Q: What does PBE give for LaYFe$_2$O$_6$ (P4/mmm, no. 123)?
A: The calculated density is 6.492 g/cm³, the avg. NN distance r$_{NN}$ is 2.064 Å, the unit-cell edge length a is 5.407 Å, the c-axis lattice parameter is 3.810 Å and the Fe-site bond length averaged over the 6 nearest neighbours is 1.910 Å.

Task: estimate the LDA result for GaAl$_2$P$_3$ (P3m1, no. 156).
Answer: m$_e$* 0.38 mₑ

Q: What does PET-MAD-S 1.6 (machine-learned potential) give for CdSn$_3$S$_4$ (R$\bar{3}$m, no. 166)?
A: The bulk modulus B is 60 GPa.

Q: What does r2SCANh give for In4AsN3 (P-43m) (+1.5% uniaxial strain along [111]) (remark: doubtful: the k-mesh, or the interpolation on it, may be too coarse)?
A: The calculated energy gap is 0.25 eV.

Task: estimate the PBEsol result for V$_3$Mn$_3$Sn$_2$ (Pm, no. 6) (uniaxial strain ∥ [010]: -2%).
Answer: unit-cell edge length a 5.323 Å, b lattice parameter 4.177 Å, c-axis lattice parameter 5.441 Å, calculated density 8.282 g/cm³, avg. NN distance r$_{NN}$ 2.421 Å and shortest center-to-vertex distance in the V coordination polyhedron 2.257 Å

Task: estimate the LDA result for ZrSn2S6 (C2/m) (-1.5% biaxial strain in the (001) plane).
Answer: hole effective mass m$_h$* harmonically averaged over directions 1.157 mₑ

Task: estimate the PBEsol result for MnFeCr$_4$S$_8$ (F$\bar{4}$3m, no. 216) (remark: not the ground state).
Answer: total magnetic moment per atom 1.44 Bohr magnetons per atom

Task: estimate the HSE06@PBE result for K$_2$BaMgP$_2$O$_8$ (P$\bar{3}$m1, no. 164).
Answer: calculated min. direct gap 7.505 eV

Task: estimate the MS2 result for SnSiGe$_2$O$_8$ (P$\bar{1}$, no. 2).
Answer: m$_e$* 0.25 mₑ

Task: estimate the PBEsol result for HfSiO$_4$ (F$\bar{4}$3m, no. 216).
Answer: lowest zone-centre optic mode frequency (negative when imaginary) 54.29 cm⁻¹ and mean electronic dielectric constant ε$_∞$ 2.243
In experiments on HfSiO4 (phase not stated), the electronic permittivity is 3.8.

Task: estimate the PBEsol result for InGaNAs (P3m1, no. 156).
Answer: lowest zone-centre optic mode frequency (negative when imaginary) 39.55 cm⁻¹

Q: What does CHGNet 0.3.0 (machine-learned potential) give for KNaNiF$_4$ (Fmm2, no. 42) ((001) in-plane biaxial strain of -1.5%)?
A: The E$_{strain}$ is 2.083 meV/atom and the average in-plane stress (tensile positive) is -1.619 GPa.